Relaxed structures from a DFT study of these cases:
- a 2-atom Sn cluster on bare ZrN(100)
- a single Sn adatom on bare ZrN(100)
- a 3-atom Sn cluster on bare ZrN(100)
- a 4-atom Sn cluster on bare ZrN(100)
- a 5-atom Sn cluster on bare ZrN(100)
- a 6-atom Sn cluster on bare ZrN(100)

They can include metastable forms and reference structures, such as a clean host or a free molecule. Learned potentials proposed many of the starting structures, and made any amorphous part.

A slab (N52Sn6Zr52), relaxed in PBEsol with the first 52 atoms held:
110
Lattice="11.6696 0 0 0 11.6696 0 0 0 25.4" pbc="T T F"
N 0 0 2
Zr 2.244 0.449 2
N 4.488 0.898 2
Zr 6.732 1.346 2
N 8.977 1.795 2
Zr 11.221 2.244 2
N 1.795 2.693 2
Zr 4.04 3.142 2
N 6.284 3.591 2
Zr 8.528 4.04 2
N 10.772 4.488 2
Zr 1.346 4.937 2
N 3.591 5.386 2
Zr 5.835 5.835 2
N 8.079 6.284 2
Zr 10.323 6.732 2
N 0.898 7.181 2
Zr 3.142 7.63 2
N 5.386 8.079 2
Zr 7.63 8.528 2
N 9.874 8.977 2
Zr 0.449 9.425 2
N 2.693 9.874 2
Zr 4.937 10.323 2
N 7.181 10.772 2
Zr 9.425 11.221 2
Zr 0 0 4.289
N 2.244 0.449 4.289
Zr 4.488 0.898 4.289
N 6.732 1.346 4.289
Zr 8.977 1.795 4.289
N 11.221 2.244 4.289
Zr 1.795 2.693 4.289
N 4.04 3.142 4.289
Zr 6.284 3.591 4.289
N 8.528 4.04 4.289
Zr 10.772 4.488 4.289
N 1.346 4.937 4.289
Zr 3.591 5.386 4.289
N 5.835 5.835 4.289
Zr 8.079 6.284 4.289
N 10.323 6.732 4.289
Zr 0.898 7.181 4.289
N 3.142 7.63 4.289
Zr 5.386 8.079 4.289
N 7.63 8.528 4.289
Zr 9.874 8.977 4.289
N 0.449 9.425 4.289
Zr 2.693 9.874 4.289
N 4.937 10.323 4.289
Zr 7.181 10.772 4.289
N 9.425 11.221 4.289
Zr 2.237 0.447 6.542
Zr 6.734 1.339 6.537
Zr 11.218 2.25 6.542
Zr 4.041 3.136 6.538
Zr 8.538 4.047 6.547
Zr 5.842 5.838 6.536
Zr 10.322 6.741 6.54
Zr 0.445 9.427 6.544
N 11.657 0.002 6.604
N 4.49 0.889 6.593
N 8.978 1.79 6.599
N 1.793 2.699 6.609
N 6.286 3.586 6.578
N 10.786 4.496 6.61
Zr 1.351 4.947 6.555
N 3.596 5.386 6.621
N 8.082 6.29 6.598
N 0.903 7.186 6.623
Zr 3.154 7.631 6.576
N 5.389 8.073 6.635
Zr 7.621 8.528 6.583
N 9.864 8.981 6.623
N 2.695 9.868 6.627
Zr 4.943 10.316 6.573
N 7.175 10.773 6.644
Zr 9.411 11.22 6.562
Zr 6.308 3.584 8.722
N 1.36 4.943 8.707
Zr 0.022 0.011 8.782
N 2.209 0.478 8.849
Zr 4.458 0.955 8.776
N 6.732 1.362 8.81
Zr 8.983 1.862 8.792
N 11.229 2.261 8.792
Zr 1.791 2.653 8.788
N 4.067 3.13 8.847
Zr 10.743 4.498 8.793
Zr 3.654 5.318 8.828
N 5.842 5.792 8.791
Zr 8.101 6.228 8.796
N 10.337 6.736 8.788
Zr 0.856 7.217 8.831
N 3.137 7.623 8.791
N 7.626 8.577 8.772
Zr 9.906 8.956 8.832
N 0.432 9.433 8.831
Zr 2.622 9.916 8.821
N 4.973 10.284 8.766
N 9.39 11.194 8.754
N 8.542 4.036 8.913
Zr 5.402 8.014 8.879
Zr 7.165 10.845 8.899
Sn 1.342 4.929 10.929
Sn 4.671 10.555 11.03
Sn 9.591 11.469 11.023
Sn 3.129 7.545 11.075
Sn 7.719 8.076 11.056
Sn 7.216 10.532 12.354
